DFT results

Crystal	Symmetry	experimental value	Functional	Result
bridgmanite (MgSiO3)	Pnma	bulk modulus = 266 GPa (perovskite, 300 K)	r2SCAN	band-gap shift per unit pressure 62.7 meV/GPa; calculated dE_g/d ln V -16.1 eV; calculated logarithmic volume derivative of the minimum direct bandgap -17.2 eV; modulus of hydrostatic compression 257 GPa
Sc2PdCu2	I4/mmm	-	r2SCAN	volume 16 Å³/atom
MgAg$_{2}$In	P4/mmm	-	r2SCAN	V$_{zz}$(In) -6.96 ×10²¹ V/m²; EFG asymmetry parameter η at the In site 0.00; In quadrupolar coupling constant C$_{Q}$ (absolute value) 130 MHz; frequency of the uppermost In NQR line 21.7 MHz
Na$_{3}$LaSc$_{2}$Se$_{6}$	C2/m	-	r2SCAN+rVV10	electron density-of-states effective mass 1.3 m0; 300 K effective density of conduction-band states N$_{C}$ 3.9e+19 cm^-3; splitting between the lowest and second-lowest conduction bands 0.22 eV; hole effective mass 0.81 m0; hole DOS effective mass 1.4 m0; effective valence band density of states (300 K) 4e+19 cm^-3
KMgCl3·6H2O	C2/c	-	r2SCAN	splitting of the top two valence bands 0.00 eV
Sc$_{3}$Pd$_{12}$Sb	P4/mmm	-	r2SCAN	resistivity × MFP, worst axis 30.3 ×10⁻¹⁶ Ω m²
FeIrPt2	Cmmm	-	r2SCAN	per-atom electron population of the occupied Fe(3d) states 6.4; occupied Fe 3d band center relative to the Fermi level -3.69 eV; per-atom electron population of the occupied Ir(5d) states 8.0; occupied Ir 5d band center relative to the Fermi level -3.39 eV; per-atom electron population of the occupied Pt(5d) states 8.9; occupied Pt 5d band center relative to the Fermi level -4.05 eV
KCu$_{2}$Mg$_{2}$V$_{3}$O$_{12}$	C2/c	-	HSE06	calculated minimum direct energy gap 3.47 eV
La$_{2}$Cu$_{2}$Ga$_{3}$	C2/m	-	r2SCAN	average Bader volume of La 23.0 Å^3; average Bader volume of Cu 18.2 Å^3; average Bader volume of Ga 20.0 Å^3
Li$_{3}$PmBi$_{2}$	P$\bar{3}$m1	-	r2SCAN	absorptive part of the interband relative permittivity at 0.5 eV 0.32; absorptive part of the interband relative permittivity at 0.75 eV 0.08; absorptive part of the interband relative permittivity at 1 eV 3.8; absorptive part of the interband relative permittivity at 1.25 eV 8.7; absorptive part of the interband relative permittivity at 1.5 eV 18; absorptive part of the interband relative permittivity at 2 eV 15
ordered Mg$_{0.5}$Hg$_{0.5}$Se	Pmn2$_{1}$	-	r2SCAN+rVV10	formation energy from the elements -0.8 eV atom⁻¹
NiTcI6	P-31m	-	r2SCAN+U+rVV10	E_above_hull 21 meV per atom; D$_{calc}$ 5.46 g cm⁻³; formation enthalpy with spin-orbit coupling -0.208 eV atom⁻¹
Au6GaAl	I4/mmm	-	r2SCAN	volume 17 Å³/atom
CsKGa2Br8	R-3	-	r2SCAN+rVV10	effective mass of electrons in the (001) plane 0.50 m0; effective electron mass in the c direction 0.74 m0
Na$_{2}$CaMnBr$_{6}$	R3	-	r2SCAN+U+rVV10 shifted to the HSE06 gap	absorption threshold for vertical transitions at α = 1 μm⁻¹ 5.27 eV; calculated onset–gap separation (E$_{onset}$ − E$_{gap}$) 0.04 eV; absorption threshold for vertical transitions at α = 10 μm⁻¹ 5.67 eV; α$_{dir}$(589 nm) 0.00 per μm; ideal solar cell efficiency η (thickness L = 0.5 μm, direct absorption) 0.0 %
ordered KHg$_{0.5}$Zn$_{0.5}$F$_{3}$	Fm$\bar{3}$m	-	HSE06	calculated electronic band gap 3.7 eV